Computed values

At the r2SCAN with HSE06 band edges level, the point defect Fe$_\text{i}$ in HfZrO$_{4}$ (HZO) (space group P$\bar{1}$) (ordered alloy) (remark: a lower state may be missing; less sure for a partly filled d or f shell; the host's gap may be too narrow) shows an acceptor ionization energy (0/-1) of 4.53 eV and a (0/-1) charge transition level below the CBM of 0.85 eV.
According to DFT (PBEsol), the Σ25 (430)[001] symmetric tilt grain boundary in rock-salt TiN (remark: not checked against measurements) has a work of separation per unit area of 2.50 J/m².
According to LAK on r2SCAN geometries, an In atom (bonded to 6 O; 2.91 Å from the defect) at interstitial H (charge +1; as a hydroxyl; nearest metals Ga at 2.4 Å, Zn at 2.5 Å, In at 2.9 Å, Zn at 2.9 Å and Zn at 3.0 Å) in low-density amorphous InGaZnO$_{4}$ (5.24 g/cm³) (remark: such values missed their lab check, which had only other elements; a learned potential made the glass; includes a lasting rearrangement of the glass; the sign means little, as η is near 1) has a nuclear quadrupole interaction constant C_Q(¹¹⁵In) of 223 MHz.
According to harmonic transition-state theory on RPBE//rev-vdW-DF2, the reaction Rh(cod)* → Rh(cyclo[CCH2CH2CHCHCH2CH2CH])* + H* on Rh(211) (cod: 1,5-cyclooctadiene) has a log10(k$_{f}$/s⁻¹) at 200 °C of 10.8, a log10(k$_{f}$/s⁻¹) at 300 °C of 11.1, a log10(k$_{f}$/s⁻¹) at 400 °C of 11.4 and a log10 of the site-normalized backward rate constant in s⁻¹ at unit coverages, 300 °C of 9.2.
At the HISS level, Fe on Si's site in zinc-blende SiGe (space group F-43m) (an ordered alloy, net spin 4 μB at charge 0 and 5 μB at charge -1) (remark: the spin is unsure; this method missed its lab check) shows an acceptor ionization energy (0/-1) of 0.24 eV and a (0/-1) charge transition level below the CBM of 1.11 eV.
At the ωB97M-V//ωB97X-D3(BJ) level, the gas-phase dissociation Ru(EtCp)Et(CO)2⁻ → Ru(EtCp)Et(CO)⁻ (rearranged) + CO (remark: not checked against measurements) shows a reaction energy for dissociation at 0 K of 0.80 eV.
According to r2SCAN + a Boltzmann size-effect model, B19 IrMo (space group Pmma) ((010) single crystal, transport along [100], fully diffuse surface scattering (p = 0)) (remark: not checked against measurements; its bulk resistivity comes from a calculation that missed its lab check; the phonons aren't converged) has a ρ$_{film}$ (5 nm, 295 K) of 16.8 μΩ cm, a ρ$_{film}$ (10 nm, 295 K) of 14.1 μΩ cm and a ρ$_{film}$ (20 nm, 295 K) of 12.6 μΩ cm.
At the LAK on r2SCAN geometries level, a Zn atom (bonded to 5 O; 2.71 Å from the defect) at interstitial H (charge -1; as H on metal; nearest metals Zn at 1.6 Å, Ga at 2.2 Å, Zn at 2.7 Å, Ga at 2.9 Å and In at 3.0 Å) in amorphous In-Ga-Zn oxide (In:Ga:Zn = 1:3:2) (remark: such values missed their lab check; a learned potential made the glass; usually not the lowest form at this charge) shows a QCC C_Q for Zn-67 of 22.6 MHz.
At the RPBE//rev-vdW-DF2 level, Br adlayer on the Al-terminated Al$_{3}$Ti(110) surface (supercell area of 1.4 nm²) (remark: not checked against measurements; the surface itself rearranges) shows a mean formation energy per adsorbate at 7.1 per nm², against Br$_{2}$(g) of -1.50 eV.
At the harmonic transition-state theory on optB88-vdW//rev-vdW-DF2 level, CH$_{3}$OH dissociation into CH$_{3}$ and OH on the Si-terminated (011) surface of PtSi (lattice axes b < a < c) (remark: the same calculation in rev-vdW-DF2 missed its lab check on barriers) shows a log10(k$_{f}$/s⁻¹) at 200 °C of 6.9, a log10(k$_{f}$/s⁻¹) at 300 °C of 8.1, a log10(k$_{f}$/s⁻¹) at 400 °C of 9.0, a log10 of the site-normalized backward rate constant in s⁻¹ at unit coverages, 300 °C of -14.3 and a log10 of the reaction probability per gas-surface collision at 300 °C of -1.6.
At the HSE06-D3(BJ)//r2SCAN+rVV10 level, the reaction [C6H6N]* + MoCl5 → Cl* + [C6H6N]MoCl4 at a full inhibitor layer of aniline (bound by aniline + OH* → C6H6N* + H2O; 4.5 per nm²) on amorphous Al$_{2}$O$_{3}$ with 7.2 OH per 100 Å² of surface (surface cell area 1.11 nm²) (remark: not checked against measurements; a higher saddle may lie on the way; from a constrained structure, not a true saddle; its electronic state is in doubt; one patch of a glass that a learned potential made; the constraint may raise the top; the slab has a lower form) shows an activation barrier from the adsorbed state of 2.29 eV.
At the r2SCAN meta-GGA level, AlSrSi (space group P$\bar{6}$m2) shows a lattice parameter along the a axis of 4.255 angstrom and a c lattice constant of 4.767 angstrom.
According to r2SCAN meta-GGA, the L12 Al3Sc(111) / 4 atomic planes of bcc W(110) / L12 Al3Sc(111) junction (listed from the bottom up, matched at 3:12:3 surface cells, strained by up to 2.6%, close-packed rows parallel, the two leads aligned) (remark: an idealized interface) has an interlayer spacing (between the W and the upper Al3Sc) of 2.29 Å, a minimum W-Al distance between the W layer and the top Al$_{3}$Sc layer of 2.67 angstrom and a minimum W-Sc distance between the W layer and the top Al$_{3}$Sc layer of 2.84 angstrom.
According to DD-PBE0 on HSE06 geometries, the P$_\text{N}$–V$_\text{N}$ pair in GaN (gallium nitride) (charge 0, spin 1/2, about Cs symmetry, nucleus: Ga with 2 N at 1.96 Å, 1 P at 2.26 Å and 1 Ga at 2.65 Å, 3.15 Å from the atom with the most spin) has an e²qQ/h for ⁶⁹Ga of 14.6 MHz and a N↑ − N↓ in the atom's Voronoi cell of 0.140 electrons.
According to ωB97X-D3(BJ), gaseous CH2Cl (name: chloromethyl radical) has an ω$_{harm}$ (mode 1 of 6, numbered by increasing wavenumber) of 231 cm-1, an ω$_{harm}$ (mode 2 of 6, numbered by increasing wavenumber) of 872 cm-1, an ω$_{harm}$ (mode 3 of 6, numbered by increasing wavenumber) of 1006 cm-1, an ω$_{harm}$ (mode 4 of 6, numbered by increasing wavenumber) of 1430 cm-1, an ω$_{harm}$ (mode 5 of 6, numbered by increasing wavenumber) of 3198 cm-1 and an ω$_{harm}$ (mode 6 of 6, numbered by increasing wavenumber) of 3344 cm-1.
At the HSE06 on r2SCAN geometries level, a Ga atom (neighbours O at 1.81, 1.83, 1.85 and 1.92 Å; nearest metal Zn at 2.78 Å; 3.01 Å from the defect) at interstitial H (charge 0; as H on metal; nearest metals Zn at 1.7 Å, Zn at 2.0 Å, Ga at 3.0 Å, Ga at 3.1 Å and Ga at 3.1 Å) in amorphous GaZnO_x (Ga/Zn = 1/1) (remark: a learned potential made the glass; this form is never the stable one in HSE06) shows an atomic s spin population ρ$_{s}$ in the PAW sphere of -0.001 electrons, a p-orbital spin population in the atom's PAW sphere of -0.002 electrons and a d-projected spin population within the atomic PAW sphere of 0.001 electrons.
At the transition-state theory on HSE06-D3(BJ)//r2SCAN+rVV10 level, the reaction PH3(g) → PH2* + H* (dissociative adsorption; PH2 goes to the Si atom and H to the C atom) at the two atoms of one dimer (bare Si and bare C) on bare Si(001)-2×1 surface (2.36 nm² supercell) (remark: r2SCAN+rVV10 missed its lab check on barriers; the adsorbed state is at another site) shows a lg(k/s⁻¹), adsorbed state → TS, at 400 °C of 5.5, a lg(k/s⁻¹), adsorbed state → TS, at 600 °C of 7.1, a lg(k/s⁻¹), adsorbed state → TS, at 800 °C of 8.2 and a lg(k/s⁻¹), adsorbed state → TS, at 1000 °C of 8.9.
According to r2SCAN on r2SCAN+rVV10 geometries, a C atom (bonded to 2 H, O and C) of intact adsorbed EtOH on clean (001)-oriented monoclinic HfO$_{2}$ surface (at a coverage of 0.95/nm²) (remark: the surface is metastable, as it has a lower form; at best metastable, as a reacted form is lower) has a net Bader charge of the carbon atom in the ground state of 0.44 e, a final-state Bader charge of C, including the core-hole charge of -0.60 e and a change in adsorbate Bader electron population from the ground state to the core-hole state (overestimates electron transfer) of 0.15.
According to HSE06 on r2SCAN geometries, Mo hopping between interstitial positions in NbN (niobium nitride) (space group P$\bar{6}$m2) (remark: not checked against measurements; a hybrid on so coarse a k-mesh is unreliable in a metal) has an E$_{m}$ along [001] of 1.86 eV.
At the a mean-field microkinetic model on RPBE//rev-vdW-DF2 (worse than guessing on published processes) level, thermal (plasma-free) ALD of Mo on Mo(110), Mo(CO)6 + O2 chemistry (doses: 10 Pa for 2 s then 100 Pa for 10 s, with 5 s purges) (remark: this model missed its lab check; the model has no sink for the precursor's carbon, so any that stays limits growth; saturation is unsure, as dense layers rebuild the surface; unlimited, CVD-like growth from an endless supply of gas, with solid Mo4O11 favoured) shows a net per-cycle Mo growth at 100 °C of 480 atoms/nm².
According to transition-state theory on optB88-vdW//r2SCAN+rVV10, the reaction Et2S → C4H9S* + H* (by C-H scission; Et2S = diethyl sulfide) on W(110) (clean surface) (cell footprint 1.13 nm², gas pressure set to 10 Pa) (remark: r2SCAN+rVV10 missed its lab check on sticking probabilities) has a log₁₀ of the net reaction rate per surface site (s⁻¹) at 150 °C, side reactions ignored of 4.3, a log₁₀ of the net reaction rate per surface site (s⁻¹) at 250 °C, side reactions ignored of 4.4, a log₁₀ of the net reaction rate per surface site (s⁻¹) at 350 °C, side reactions ignored of 4.3 and a log₁₀ of the net reaction rate per surface site (s⁻¹) at 450 °C, side reactions ignored of 4.3.
According to HSE06 on r2SCAN geometries, an extra Al atom in organosilicate glass (SiCOH) with CH2 as a quarter of its bridges (charge 0, mean over cells) (remark: not checked against measurements; the glass is a bond-switching model) has a migration barrier over 10 Å from the lowest-energy site of 2.31 eV.
According to r2SCAN meta-GGA, the recoil ejection of SiCl from the surface of Cl-terminated Si(100)-(2×1) (one Cl per dimer atom) (whole SiCl group kicked along the outward surface normal, 3 Si–Si bonds to the surface, group's Si atom 1.94 Å below the topmost atom, 1.18 nm² cell, 0 K) (remark: this method missed its lab check on differences between elements' cohesive energies) has a rigid separation energy of neutral SiCl from the surface (no atoms relaxed) of 6.23 eV.
At the PBEsol + non-self-consistent spin-orbit coupling on rescaled r2SCAN geometries level, a freestanding 1.81 nm thick membrane with (111) surface orientation, made of Ta (tantalum) (space group Im$\bar{3}$m) ([10$\bar{1}$] transport, 19 ML slab, 300 K) (remark: not checked against measurements; functionals differ widely on its moments) shows a Sharvin conductance per unit width with E$_{F}$ shifted by -0.2 eV of 16.6 G₀/nm, a Sharvin conductance per unit width with E$_{F}$ shifted by -0.1 eV of 15.8 G₀/nm, a Sharvin conductance per unit width with E$_{F}$ shifted by +0.1 eV of 14.5 G₀/nm and a Sharvin conductance per unit width with E$_{F}$ shifted by +0.2 eV of 14.2 G₀/nm.